Relaxed structures from a DFT study of interstitial Cl in MgZnSe2 (P-4m2)

They can include metastable forms and reference structures, such as a clean host or a free molecule. Learned potentials proposed many of the starting structures, and made any amorphous part.

A periodic cell (ClMg24Se48Zn24, charge +1), relaxed in r2SCAN+rVV10:
97
Lattice="0 8.1612 11.6317 8.1612 -12.2419 0 8.1612 12.2419 0" pbc="T T T"
Mg 4.085 -4.094 0
Mg 8.143 -4.127 0.004
Mg 8.151 -0.024 0
Mg 16.194 0.09 0.014
Mg 8.155 8.228 0
Se 11.699 2.034 1.149
Cl 8.849 -10.173 1.268
Se 14.092 2.055 1.271
Se 8.145 -6.199 1.524
Se 4.081 -2.053 1.525
Se 8.152 -2.067 1.521
Se 12.25 -2.009 1.517
Se 4.248 2.044 1.493
Se 8.199 2.046 1.499
Se 4.08 6.128 1.503
Se 12.25 6.082 1.506
Se 8.158 6.154 1.497
Se 8.149 10.296 1.53
Zn 6.11 -6.109 2.886
Zn 10.211 -6.098 2.875
Zn 6.119 -2.045 2.909
Zn 10.195 -2.047 2.882
Zn 6.219 2.042 2.938
Zn 6.123 6.134 2.885
Zn 10.193 6.136 2.869
Zn 6.119 10.19 2.893
Zn 10.209 10.197 2.887
Zn 2.466 2.048 3.091
Zn 10.062 2.035 3.082
Zn 14.256 2.034 3.613
Se 6.107 -4.088 4.285
Se 10.2 -4.079 4.272
Se 2.041 0.002 4.291
Se 6.136 -0.004 4.291
Se 10.22 -0.036 4.326
Se 2.055 4.099 4.278
Se 6.124 4.099 4.272
Se 10.217 4.118 4.305
Se 6.103 8.162 4.281
Se 10.183 8.161 4.265
Se 14.28 4.215 4.499
Se 6.12 12.103 4.511
Mg 8.158 -4.08 5.79
Mg 4.099 0.001 5.818
Mg 8.158 -0.007 5.83
Mg 4.101 4.129 5.819
Mg 8.149 4.098 5.797
Mg 4.068 8.154 5.816
Mg 8.147 8.15 5.798
Mg 12.219 8.157 5.789
Mg 0.075 4.106 5.895
Mg 12.174 4.098 5.929
Mg 8.231 12.222 5.927
Mg 12.182 -0.048 5.958
Se 8.199 -6.087 7.346
Se 8.172 -2.052 7.318
Se 4.075 2.068 7.295
Se 8.184 2.061 7.302
Se 8.113 6.114 7.317
Se 12.215 10.193 7.306
Se 12.226 2.037 7.393
Se 4.07 6.137 7.364
Se 12.191 6.159 7.357
Se 4.048 10.138 7.411
Se 8.153 10.154 7.361
Se 8.147 14.3 7.36
Zn 6.106 -2.047 8.634
Zn 6.134 2.09 8.641
Zn 14.283 6.086 8.645
Zn 6.106 6.123 8.74
Zn 10.134 6.088 8.692
Zn 6.116 10.182 8.746
Zn 10.197 10.188 8.709
Zn 10.208 14.336 8.692
Zn 10.165 -2.066 8.766
Zn 10.171 2.037 8.752
Zn 2.043 6.152 8.762
Zn 6.116 14.282 8.759
Se 6.13 0.03 9.961
Se 10.134 8.122 10.033
Se 14.275 8.136 9.977
Se 10.162 12.282 10.011
Se 10.155 -0.002 10.116
Se 2.04 4.097 10.118
Se 6.119 4.072 10.098
Se 10.182 4.078 10.115
Se 14.28 4.099 10.099
Se 6.102 8.149 10.128
Se 6.118 12.232 10.109
Se 1.973 8.158 10.165
Mg 12.217 8.049 11.455
Mg 12.24 12.337 11.454
Mg 8.073 -0.048 11.604
Mg 12.236 4.097 11.622
Mg 4.051 8.143 11.629
Mg 4.061 12.254 11.607
Mg 8.176 12.27 11.607

A periodic cell (ClMg24Se48Zn24, atomic moments summing to 0.7 μB), relaxed in r2SCAN+rVV10:
97
Lattice="0 8.1612 11.6317 8.1612 -12.2419 0 8.1612 12.2419 0" pbc="T T T"
Mg 8.131 -12.149 0.004
Mg 8.041 -8.008 0.008
Mg 4.185 -4.158 0.002
Mg 8.125 -0.04 0.011
Mg 4.041 4.1 0.007
Mg 8.154 4.081 0.018
Mg 12.289 4.147 0.004
Se 6.51 -6.067 1.007
Cl 9.354 -6.093 1.106
Se 8.138 -10.076 1.52
Se 4.064 -2.077 1.498
Se 8.121 -2.123 1.509
Se 12.23 -2.022 1.505
Se 4.075 2.047 1.522
Se 8.141 2.027 1.527
Se 12.234 2.089 1.517
Se 4.36 6.13 1.536
Se 8.158 6.143 1.507
Se 8.145 10.255 1.498
Se 11.849 6.119 1.597
Zn 6.079 -2.051 2.889
Zn 10.179 -2.025 2.861
Zn 2.033 2.063 2.878
Zn 6.11 2.053 2.919
Zn 10.188 2.054 2.895
Zn 14.262 2.064 2.894
Zn 6.112 10.216 2.892
Zn 10.181 10.22 2.872
Zn 6.263 6.135 3.003
Zn 10.678 -6.106 3.09
Zn 9.949 6.125 3.115
Zn 5.695 -6.125 3.217
Se 10.183 -4.062 4.275
Se 2.011 0.025 4.252
Se 6.096 -0.007 4.274
Se 10.186 0.003 4.265
Se 14.268 0.021 4.273
Se 2.037 4.096 4.295
Se 6.128 4.077 4.333
Se 6.111 8.204 4.316
Se 10.13 8.223 4.321
Se 6.041 -4.038 4.373
Se 10.153 4.046 4.359
Se 14.221 4.046 4.386
Mg 8.157 -8.125 5.841
Mg 8.142 -4.119 5.819
Mg 4.045 0.007 5.784
Mg 8.143 -0.008 5.792
Mg 12.223 0.014 5.803
Mg 4.075 4.087 5.84
Mg 4.055 8.232 5.818
Mg 8.145 12.275 5.8
Mg 8.131 4.066 5.893
Mg 12.183 4.059 5.905
Mg 12.15 8.181 5.866
Mg 8.12 8.257 5.865
Se 8.155 -2.06 7.297
Se 4.039 2.035 7.317
Se 4.038 6.17 7.295
Se 8.164 6.178 7.305
Se 12.16 10.23 7.326
Se 8.163 14.302 7.34
Se 8.162 -6.116 7.379
Se 8.155 2.004 7.353
Se 12.225 2.01 7.382
Se 12.223 6.137 7.362
Se 4.054 10.24 7.357
Se 8.123 10.278 7.375
Zn 6.081 -2.069 8.627
Zn 6.096 6.202 8.636
Zn 10.163 -2.029 8.73
Zn 6.083 2.038 8.687
Zn 10.173 6.149 8.735
Zn 14.269 6.125 8.749
Zn 6.081 10.248 8.748
Zn 6.127 14.289 8.729
Zn 10.189 14.295 8.745
Zn 10.184 2.023 8.761
Zn 2.056 6.121 8.756
Zn 10.163 10.259 8.755
Se 6.105 4.164 9.942
Se 6.082 -0.06 9.98
Se 10.137 -0.026 10.125
Se 2.087 4.087 10.129
Se 10.168 4.109 10.087
Se 14.288 4.086 10.114
Se 2.018 8.176 10.12
Se 6.098 8.186 10.097
Se 10.165 8.195 10.112
Se 14.261 8.186 10.092
Se 6.103 12.267 10.133
Se 10.205 12.277 10.145
Mg 8.077 3.985 11.604
Mg 12.225 4.08 11.623
Mg 4.064 8.154 11.63
Mg 12.221 8.201 11.621
Mg 8.185 16.357 11.625

A periodic cell (ClMg24Se48Zn24, charge +2, atomic moments summing to 0.7 μB), relaxed in r2SCAN+rVV10:
97
Lattice="0 8.1612 11.6317 8.1612 -12.2419 0 8.1612 12.2419 0" pbc="T T T"
Mg 4.087 -4.033 0.003
Mg 12.263 -0.02 -0.001
Cl 3.705 2.117 1.172
Se 8.487 2.116 1.315
Se 8.121 -10.22 1.465
Se 8.176 -6.133 1.512
Se 12.249 -2.055 1.519
Se 4.079 -1.957 1.534
Se 8.181 -2.05 1.534
Se 12.338 2.046 1.476
Se 4.09 6.092 1.496
Se 12.261 6.145 1.502
Se 8.194 6.158 1.488
Se 8.167 10.205 1.517
Zn 6.131 -2.321 2.772
Zn 6.144 6.368 2.777
Zn 6.129 -6.199 2.872
Zn 10.206 -6.117 2.875
Zn 10.236 -2.063 2.912
Zn 14.3 2.036 2.911
Zn 10.408 2.066 2.921
Zn 6.928 2.699 2.876
Zn 10.232 6.135 2.879
Zn 10.18 10.16 2.896
Zn 6.127 10.262 2.88
Zn 1.741 2.008 3.046
Se 5.215 1.337 3.822
Se 6.11 -4.193 4.307
Se 10.216 -4.103 4.275
Se 10.206 0.016 4.254
Se 14.291 0.018 4.284
Se 2.111 4.057 4.25
Se 10.245 4.096 4.271
Se 14.328 4.051 4.284
Se 6.24 4.418 4.347
Se 10.207 8.149 4.282
Se 6.13 8.25 4.29
Se 10.184 12.196 4.301
Se 6.103 -0.624 4.696
Mg 8.178 -4.124 5.802
Mg 12.25 -0.011 5.8
Mg 4.128 4.013 5.811
Mg 0.046 4.068 5.804
Mg 12.288 4.064 5.808
Mg 4.087 8.142 5.811
Mg 12.22 8.116 5.833
Mg 8.173 8.18 5.814
Mg 8.127 12.232 5.848
Mg 8.296 4.184 5.902
Mg 8.347 -0.009 5.964
Mg 3.894 -0.094 6.059
Se 8.18 -6.15 7.33
Se 12.246 2.026 7.322
Se 8.138 2.093 7.327
Se 4.118 6.082 7.308
Se 12.248 6.083 7.346
Se 4.077 10.192 7.322
Se 8.172 14.283 7.34
Se 8.144 -2.102 7.358
Se 4.088 2.039 7.388
Se 8.188 6.197 7.404
Se 8.159 10.198 7.361
Se 12.177 10.076 7.454
Zn 10.209 -2.064 8.705
Zn 10.209 2.067 8.692
Zn 2.072 6.107 8.675
Zn 6.119 6.119 8.738
Zn 14.298 6.093 8.704
Zn 6.109 10.203 8.7
Zn 6.118 14.286 8.705
Zn 10.195 14.324 8.735
Zn 6.102 -2.076 8.759
Zn 6.125 2.048 8.77
Zn 10.243 6.123 8.756
Zn 10.144 10.148 8.8
Se 10.152 0.007 10.033
Se 6.127 -0.01 10.092
Se 2.063 4.108 10.102
Se 6.134 4.094 10.128
Se 10.214 4.068 10.103
Se 14.289 4.066 10.096
Se 2.026 8.143 10.066
Se 14.285 8.118 10.101
Se 6.088 8.185 10.116
Se 6.109 12.232 10.095
Se 10.25 12.263 10.054
Se 10.194 8.125 10.168
Mg 4.022 12.309 11.504
Mg 8.208 12.373 11.495
Mg 8.158 0.011 11.607
Mg 8.188 4.07 11.624
Mg 12.252 4.075 11.612
Mg 8.122 8.102 11.606
Mg 4.036 8.193 11.574
Mg 12.252 12.267 11.613
Mg 8.176 16.357 11.592
Mg 8.164 20.369 11.593

A periodic cell (ClMg12Se24Zn12, charge -1), relaxed in r2SCAN+rVV10 with forces of up to 0.15 eV/Å left:
49
Lattice="-4.0806 -8.1612 -5.8158 4.0806 -8.1612 5.8158 -8.1612 4.0806 5.8158" pbc="T T T"
Zn -6.152 -6.112 -2.863
Zn -2.041 -10.185 -2.803
Se -5.986 -8.31 -1.551
Se -2.063 -12.258 -1.485
Se -2.034 -8.111 -1.476
Se -2.032 -4.075 -1.55
Se -6.016 -3.918 -1.548
Cl -8.162 -6.126 -1.318
Mg -0.009 -12.252 0.012
Mg -4.061 -8.171 0.041
Mg -8.178 -8.11 -0.043
Mg -8.196 -4.14 -0.04
Mg -4.049 -4.062 -0.006
Se -4.094 -10.203 1.547
Se 0.03 -10.169 1.469
Se -4.128 -6.105 1.529
Se -0.027 -6.117 1.542
Se -8.183 -2.106 1.482
Se 0.077 -2.064 1.481
Se -4.05 -2.033 1.513
Se -0.017 -14.273 1.551
Se -8.164 -6.129 1.746
Zn -6.139 -2.142 2.843
Zn -1.965 -2.091 2.845
Zn -6.185 -10.125 2.892
Zn -2.002 -10.131 2.859
Zn -2.082 -6.11 2.895
Zn 2.024 -6.111 2.91
Zn -10.198 -2.039 2.892
Zn -6.121 -6.129 3.011
Se -6.226 -0.18 4.228
Se -6.272 -12.108 4.252
Se 2.02 -8.176 4.259
Se -2.077 -8.13 4.271
Se -6.064 -4.082 4.331
Se -2.062 -4.086 4.27
Se -6.103 -8.165 4.353
Mg -4.066 -8.187 5.85
Mg -0.022 -8.193 5.752
Mg 4.027 -8.135 5.83
Mg -8.123 -4.039 5.794
Mg -0.038 -4.048 5.795
Mg -8.165 -0.035 5.792
Mg -4.049 -4.058 5.854
Se 0.008 -6.129 7.179
Se -4.051 -6.125 7.334
Se -4.124 -1.979 7.31
Zn -6.1 -6.124 8.687
Zn -1.982 -6.136 8.752

A periodic cell (ClMg24Se48Zn24, charge -1), relaxed in r2SCAN+rVV10:
97
Lattice="0 8.1612 11.6317 8.1612 -12.2419 0 8.1612 12.2419 0" pbc="T T T"
Mg 4.042 -4.061 0.009
Mg 12.277 -4.059 0.012
Mg 4.123 4.049 0.021
Mg 12.215 4.05 0.012
Mg 8.169 4.074 0.012
Mg 8.159 8.165 0.005
Se 8.163 -10.187 1.518
Se 8.163 -2.062 1.503
Se 4.064 -2.029 1.539
Se 12.262 -2.025 1.538
Se 8.166 2.03 1.535
Se 12.233 2.021 1.546
Se 4.055 6.119 1.527
Se 8.165 6.12 1.52
Se 12.275 6.117 1.524
Se 8.161 10.216 1.52
Se 4.097 2.018 1.552
Se 8.164 -6.137 1.787
Zn 6.127 -2.044 2.883
Zn 10.2 -2.045 2.882
Zn 2.036 2.038 2.9
Zn 6.133 2.032 2.929
Zn 10.199 2.03 2.926
Zn 14.29 2.039 2.9
Zn 6.109 6.122 2.882
Zn 10.222 6.118 2.878
Zn 6.13 10.216 2.915
Zn 10.194 10.213 2.913
Zn 6.102 -6.134 3.009
Zn 10.225 -6.134 3.007
Se 6.103 -4.045 4.314
Se 10.224 -4.046 4.311
Se 2.041 0.002 4.295
Se 6.115 -0.02 4.281
Se 10.214 -0.021 4.28
Se 14.285 0.005 4.296
Se 2.08 4.034 4.336
Se 14.246 4.034 4.338
Se 6.114 4.096 4.275
Se 10.214 4.094 4.272
Se 6.141 8.159 4.266
Se 10.183 8.155 4.265
Mg 8.164 -4.089 5.805
Mg 4.085 0.008 5.817
Mg 8.165 -0.049 5.785
Mg 12.24 0.011 5.82
Mg 8.164 4.118 5.782
Mg 4.108 8.174 5.787
Mg 8.162 8.166 5.814
Mg 12.215 8.169 5.784
Mg 8.163 12.254 5.811
Mg 8.163 16.302 5.8
Mg 4.112 4.05 5.851
Mg 12.212 4.048 5.852
Se 8.171 2.035 7.179
Se 8.163 -6.143 7.315
Se 8.169 -2.071 7.348
Se 4.058 6.14 7.296
Se 8.162 6.144 7.345
Se 12.265 6.138 7.296
Se 4.127 10.192 7.307
Se 8.166 10.216 7.327
Se 12.206 10.187 7.302
Se 8.163 14.278 7.342
Se 4.098 2.021 7.369
Se 12.228 2.021 7.373
Zn 6.084 -2.144 8.684
Zn 10.253 -2.136 8.694
Zn 2.039 6.083 8.704
Zn 14.286 6.079 8.702
Zn 6.081 6.209 8.698
Zn 10.243 6.21 8.698
Zn 6.132 10.24 8.72
Zn 10.202 10.241 8.716
Zn 6.12 14.277 8.716
Zn 10.207 14.28 8.712
Zn 6.175 2.025 8.769
Zn 10.163 2.029 8.79
Se 5.998 -0.191 10.081
Se 10.336 -0.187 10.094
Se 2.015 4.063 10.101
Se 5.988 4.248 10.079
Se 10.329 4.251 10.086
Se 2.046 8.092 10.103
Se 14.282 8.089 10.1
Se 6.12 8.223 10.108
Se 10.204 8.225 10.106
Se 6.152 12.258 10.114
Se 10.183 12.26 10.11
Se 6.143 16.304 10.102
Cl 8.161 2.032 10.335
Mg 8.162 -4.064 11.623
Mg 8.163 0.047 11.616
Mg 8.153 4.014 11.617
Mg 4.08 8.161 11.628
Mg 8.162 8.151 11.63
Mg 12.245 8.163 11.623

A periodic cell (ClMg24Se48Zn24, charge -1), relaxed in r2SCAN+rVV10:
97
Lattice="0 8.1612 11.6317 8.1612 -12.2419 0 8.1612 12.2419 0" pbc="T T T"
Mg 12.322 -4.045 0.016
Mg 12.197 4.132 0.036
Mg 4.491 -4.345 0.105
Mg 3.744 4.242 0.108
Se 6.836 -5.817 0.829
Cl 9.767 -6.99 1.18
Se 4.116 -2.116 1.446
Se 8.106 -10.129 1.467
Se 8.154 -2.006 1.473
Se 12.275 -1.985 1.506
Se 4.038 2.079 1.494
Se 8.122 2.076 1.52
Se 12.212 2.061 1.531
Se 8.18 6.15 1.508
Se 8.183 10.245 1.474
Se 4.491 6.244 1.601
Se 11.877 6.033 1.684
Zn 10.204 -2.004 2.821
Zn 10.239 10.185 2.832
Zn 6.104 -2.035 2.872
Zn 1.995 2.064 2.86
Zn 6.07 2.089 2.888
Zn 10.164 2.064 2.899
Zn 14.275 2.063 2.88
Zn 6.167 10.248 2.883
Zn 5.83 -6.114 2.956
Zn 2.603 6.065 3.122
Zn 9.99 6.086 3.091
Zn 6.359 6.199 3.065
Se 10.159 -4.083 4.184
Se 2.013 -0.001 4.222
Se 6.092 0.02 4.247
Se 6.068 -4.064 4.295
Se 10.185 -0.004 4.259
Se 14.289 0.037 4.277
Se 6.146 4.1 4.335
Se 14.298 4.095 4.293
Se 10.145 8.214 4.311
Se 6.171 8.267 4.349
Se 2.102 4.031 4.383
Se 10.144 4.021 4.393
Mg 4.035 8.24 5.722
Mg 8.137 -4.166 5.759
Mg 4.041 -0.006 5.762
Mg 8.132 -0.019 5.774
Mg 12.231 0.035 5.782
Mg 0.008 4.091 5.837
Mg 12.253 4.079 5.817
Mg 12.194 8.152 5.806
Mg 8.171 12.284 5.804
Mg 4.13 4.059 5.893
Mg 8.129 4.068 5.914
Mg 8.178 8.295 5.889
Se 8.088 -2.106 7.23
Se 4.02 6.211 7.233
Se 4.042 1.993 7.332
Se 8.142 1.989 7.334
Se 12.251 2.047 7.335
Se 12.254 6.119 7.341
Se 8.218 6.199 7.301
Se 4.061 10.226 7.279
Se 12.143 10.197 7.291
Se 8.205 -6.135 7.369
Se 8.099 10.309 7.405
Se 8.155 14.297 7.368
Zn 6.087 6.299 8.536
Zn 6.048 -2.067 8.626
Zn 10.145 -2.105 8.586
Zn 6.091 2.042 8.701
Zn 10.193 1.967 8.698
Zn 10.226 6.104 8.742
Zn 14.305 6.115 8.718
Zn 10.161 10.247 8.746
Zn 2.098 6.056 8.783
Zn 6.029 10.32 8.765
Zn 6.108 14.274 8.756
Zn 10.193 14.309 8.768
Se 6.122 4.258 9.794
Se 10.064 -0.118 9.937
Se 5.985 -0.064 9.992
Se 10.264 4.035 10.106
Se 2.032 8.156 10.07
Se 6.086 8.231 10.066
Se 10.182 8.173 10.099
Se 14.262 8.169 10.067
Se 10.133 12.256 10.144
Se 6.196 16.338 10.109
Se 2.241 4.054 10.19
Se 5.925 12.3 10.199
Mg 8.1 4.206 11.442
Mg 8.146 -4.015 11.591
Mg 7.982 0.164 11.576
Mg 4.059 8.157 11.62
Mg 8.121 8.211 11.603
Mg 12.232 8.212 11.606
Mg 8.047 12.276 11.623
Mg 8.282 16.347 11.609

A periodic cell (ClMg12Se24Zn12, charge -1), relaxed in r2SCAN+rVV10:
49
Lattice="-4.0806 -8.1612 -5.8158 4.0806 -8.1612 5.8158 -8.1612 4.0806 5.8158" pbc="T T T"
Zn -2.189 -6.178 -2.955
Zn -6.223 -6.089 -2.886
Se -2.207 -4.135 -1.57
Se -2.046 -12.169 -1.55
Se -6.194 -8.165 -1.54
Se -6.238 -4.071 -1.472
Se -2.017 -8.099 -1.35
Mg -0.014 -12.264 0.007
Mg -4.1 -12.177 -0.011
Mg -8.192 -8.105 0.011
Mg -4.155 -8.107 0
Mg -0.196 -4.122 -0.02
Mg -4.172 -4.034 0.048
Mg -0.058 -0.149 0.035
Mg 0.015 -8.158 0.127
Mg -8.306 -4.112 0.077
Cl -10.301 -4.629 1.28
Se -0.173 -14.285 1.5
Se -4.063 -10.139 1.502
Se -0.577 -2.227 1.465
Se -0.048 -10.24 1.553
Se -7.716 -6.219 1.61
Se -3.934 -6.081 1.552
Se 0.049 -6.103 1.573
Se -8.236 -1.99 1.597
Se -4.369 -2.011 1.579
Zn -6.121 -10.123 2.817
Zn -2.072 -10.209 2.952
Zn 1.968 -10.22 2.958
Zn -1.948 -6.1 2.967
Zn -2.36 -2.108 2.952
Zn -6.3 -1.962 3.049
Zn -5.829 -6.13 3.065
Zn -9.711 -6.019 3.078
Se -6.183 -12.139 4.088
Se -2.033 -8.159 4.315
Se 2.004 -8.139 4.275
Se -6.075 -8.19 4.365
Se -6.137 -4.051 4.378
Se -2.121 -4.102 4.392
Se -6.215 0.119 4.378
Mg 0.005 -8.173 5.849
Mg -4.046 -8.174 5.873
Mg -4.129 -4.073 5.922
Se -0.055 -6.091 7.303
Se -4.113 -1.975 7.328
Se -4.168 -6.137 7.375
Zn -2.093 -6.058 8.689
Zn -6.092 -2.003 8.751

A periodic cell (ClMg24Se48Zn24, charge -1), relaxed in r2SCAN+rVV10:
97
Lattice="0 8.1612 11.6317 8.1612 -12.2419 0 8.1612 12.2419 0" pbc="T T T"
Mg 8.15 -4.06 0.018
Mg 12.235 -4.072 0.009
Mg 0.055 -0.017 0.017
Mg 4.012 -0.027 0.015
Mg 8.133 -0.016 0.007
Cl 2.035 -0.046 1.306
Se 8.017 -10.08 1.533
Se 8.151 -6.09 1.541
Se 4.254 -2.204 1.547
Se 8.19 -2.036 1.543
Se 12.198 -2.041 1.532
Se 8.193 2.018 1.523
Se 12.21 2.018 1.522
Se 4.226 2.156 1.532
Se 4.069 6.144 1.538
Se 8.15 6.064 1.527
Se 12.235 6.064 1.529
Se 7.982 10.039 1.54
Zn 6.106 -6.13 2.922
Zn 10.189 -6.128 2.927
Zn 10.202 -2.047 2.927
Zn 2.045 1.984 2.861
Zn 10.201 2.02 2.909
Zn 6.18 2.065 2.927
Zn 14.222 2.063 2.928
Zn 6.112 6.109 2.914
Zn 10.192 6.095 2.909
Zn 6.043 10.139 2.947
Zn 10.221 10.217 2.864
Zn 6.19 -2.097 2.962
Se 6.129 -4.124 4.347
Se 10.189 -4.09 4.316
Se 6.115 -0.004 4.285
Se 10.203 -0.004 4.304
Se 14.288 -0.007 4.278
Se 2.036 4.063 4.273
Se 6.158 4.087 4.32
Se 10.198 4.061 4.302
Se 14.235 4.086 4.323
Se 6.085 8.119 4.336
Se 10.186 8.143 4.269
Se 10.205 12.22 4.446
Mg 8.146 0.018 5.794
Mg 12.263 0.021 5.792
Mg 4.08 4.04 5.778
Mg 8.179 4.093 5.847
Mg 12.21 8.149 5.813
Mg 8.157 8.151 5.806
Mg 8.152 16.283 5.777
Mg 8.164 -4.107 5.856
Mg 4.108 -0.024 5.865
Mg 12.215 4.093 5.852
Mg 4.055 8.134 5.853
Mg 8.134 12.22 5.858
Se 8.124 -6.185 7.312
Se 8.123 -2.014 7.299
Se 8.175 2.038 7.343
Se 12.225 2.036 7.346
Se 4.106 6.058 7.309
Se 4.118 10.227 7.296
Se 8.159 14.28 7.348
Se 4.08 2.038 7.35
Se 8.166 6.13 7.362
Se 12.223 6.129 7.371
Se 8.149 10.168 7.362
Se 12.247 10.166 7.367
Zn 10.205 -2.02 8.613
Zn 2.035 6.081 8.633
Zn 6.129 -2.061 8.741
Zn 6.125 2.044 8.702
Zn 10.198 2.023 8.747
Zn 6.113 6.119 8.732
Zn 14.281 6.116 8.736
Zn 6.11 10.179 8.741
Zn 10.196 10.188 8.724
Zn 6.116 14.279 8.706
Zn 10.202 14.287 8.732
Zn 10.192 6.123 8.752
Se 2.034 8.16 9.84
Se 6.107 0.007 10.082
Se 10.196 -0.026 10.102
Se 2.034 4.082 10.112
Se 6.139 4.064 10.091
Se 10.192 4.072 10.121
Se 14.251 4.056 10.088
Se 6.089 8.146 10.121
Se 14.304 8.149 10.118
Se 10.192 8.158 10.131
Se 6.126 12.244 10.084
Se 10.196 12.232 10.1
Mg 8.134 0.047 11.621
Mg 4.102 4.011 11.618
Mg 12.255 8.147 11.629
Mg 8.153 12.206 11.625
Mg 12.24 12.207 11.623
Mg 4.093 12.282 11.618
Mg 8.124 16.251 11.615

A periodic cell (ClMg12Se24Zn12, charge +1), relaxed in r2SCAN+rVV10 with forces of up to 0.13 eV/Å left:
49
Lattice="-4.0806 -8.1612 -5.8158 4.0806 -8.1612 5.8158 -8.1612 4.0806 5.8158" pbc="T T T"
Zn -2.069 -10.24 -2.844
Zn -2.062 -6.14 -2.835
Se -2.055 -12.308 -1.552
Se -2.155 -8.184 -1.502
Se -2.056 -4.1 -1.493
Se -6.131 -6.141 -1.285
Cl -6.127 -9.004 -1.244
Se -6.115 -3.726 -1.204
Mg -0.064 -8.211 -0.018
Mg -4.198 -8.061 -0.021
Mg -8.071 -8.044 0.004
Mg -8.258 -4.069 0.18
Mg -3.977 -4.112 0.162
Se 0.15 -14.351 1.324
Se 0.024 -10.287 1.472
Se -4.097 -10.207 1.452
Se 0.001 -6.184 1.512
Se 0.027 -2.095 1.498
Se -4.036 -6.164 1.645
Se -8.178 -2.011 1.643
Se -4.038 -2.024 1.603
Se -8.18 -6.118 1.67
Zn -2.025 -14.38 2.193
Zn -2.051 -10.198 2.704
Zn -1.987 -2.498 2.74
Zn -6.106 -10.228 2.888
Zn -1.981 -6.317 2.942
Zn -6.091 -6.118 2.981
Zn -6.105 -2.081 2.962
Se -6.015 -12.293 4.238
Se 2.079 -8.211 4.217
Se -2.033 -8.35 4.297
Se -6.051 -8.2 4.272
Se -2.072 -4.308 4.303
Se -6.138 -4.092 4.345
Se -6.025 -0.018 4.305
Mg 0.054 -8.295 5.714
Mg -8.126 -8.181 5.688
Mg -0.014 -4.064 5.735
Mg -4.065 -8.206 5.847
Mg -8.108 -0.074 5.784
Mg -4.096 -4.081 5.859
Se -0.11 -6.186 7.125
Se -4.054 -6.153 7.346
Se -4.055 -2 7.322
Zn -6.103 -6.186 8.695
Zn -2.017 -6.181 8.724
Zn -6.095 -2.081 8.658
Mg -4.021 -4.199 11.494

A periodic cell (ClMg24Se48Zn24, charge +1), relaxed in r2SCAN+rVV10:
97
Lattice="0 8.1612 11.6317 8.1612 -12.2419 0 8.1612 12.2419 0" pbc="T T T"
Mg 8.242 -8.065 0.003
Mg 0.003 0.011 0.017
Mg 4.09 0.014 0.018
Mg 8.158 -0.014 0.026
Mg 12.264 -0.011 0.022
Mg 8.124 4.084 0.007
Mg 12.293 4.078 0.005
Mg 8.062 -4.074 0.18
Mg 12.363 -4.057 0.182
Se 8.173 -10.164 1.503
Se 4.065 -2.048 1.51
Se 8.158 2.042 1.523
Se 12.258 2.038 1.523
Se 4.072 2.089 1.496
Se 8.155 6.128 1.523
Se 12.256 6.12 1.524
Se 8.174 10.194 1.514
Se 8.131 -2.001 1.617
Se 12.289 -1.988 1.619
Se 4.103 6.125 1.645
Se 8.155 -6.13 1.653
Zn 6.065 -2.034 2.931
Zn 10.213 -2.048 2.932
Zn 2.043 2.038 2.896
Zn 10.208 2.048 2.883
Zn 14.306 2.036 2.883
Zn 6.104 2.051 2.877
Zn 10.204 6.146 2.878
Zn 6.187 10.208 2.943
Zn 10.197 10.197 2.907
Zn 6.093 -6.125 2.96
Zn 10.215 -6.124 3.009
Zn 6.158 6.127 2.952
Se 10.204 4.096 4.249
Se 6.092 -4.072 4.314
Se 10.212 -4.066 4.342
Se 2.038 -0.003 4.282
Se 6.057 0.011 4.269
Se 10.208 0.011 4.273
Se 2.047 4.047 4.327
Se 6.095 4.072 4.275
Se 14.316 4.062 4.278
Se 6.152 8.169 4.317
Se 10.198 8.161 4.293
Se 6.188 12.247 4.283
Mg 8.128 -0.084 5.704
Mg 12.277 -0.075 5.714
Mg 8.149 4.122 5.717
Mg 12.26 4.131 5.715
Mg 8.135 -4.118 5.811
Mg 4.057 -0.004 5.827
Mg 4.088 4.046 5.833
Mg 4.115 8.132 5.825
Mg 8.177 8.17 5.838
Mg 12.223 8.177 5.83
Mg 8.188 12.234 5.836
Mg 8.161 16.285 5.834
Se 8.024 2.012 7.138
Se 12.385 2.028 7.142
Se 8.157 -6.153 7.344
Se 8.151 -2.059 7.332
Se 4.101 6.09 7.346
Se 8.148 6.099 7.332
Se 12.269 6.108 7.326
Se 4.095 10.192 7.345
Se 4.082 2.017 7.369
Se 8.17 10.2 7.377
Se 12.243 10.205 7.37
Se 8.167 14.258 7.372
Zn 10.203 2.019 8.012
Zn 10.198 -2.482 8.528
Zn 10.209 6.267 8.59
Zn 6.119 -2.059 8.744
Zn 2.047 5.983 8.693
Zn 6.118 6.106 8.75
Zn 14.3 6.113 8.745
Zn 10.205 14.224 8.747
Zn 6.109 2.026 8.752
Zn 6.136 10.187 8.756
Zn 10.209 10.214 8.755
Zn 6.14 14.273 8.755
Se 6.206 -0.006 10.111
Se 6.161 4.058 10.121
Se 14.254 4.068 10.118
Se 2.046 7.973 10.121
Se 6.128 8.146 10.12
Se 14.292 8.148 10.116
Se 10.211 8.156 10.138
Se 6.046 12.244 10.12
Se 10.204 16.249 10.118
Se 10.208 12.218 10.157
Cl 10.201 -0.736 10.346
Se 10.203 2.152 10.356
Se 10.214 4.556 10.484
Mg 4.091 4.069 11.623
Mg 4.003 12.349 11.63
Mg 8.157 16.318 11.622
